DFT results

Within r2SCAN, rock-salt quicklime in Fm-3m is found to have a formation enthalpy of -3.22 eV/atom. In the lab, it shows a formation enthalpy of -635.09 kJ/mol. YCd4O(BO3)3 in Cm was studied in rVV10, where its formation enthalpy equals -2.18 eV/atom.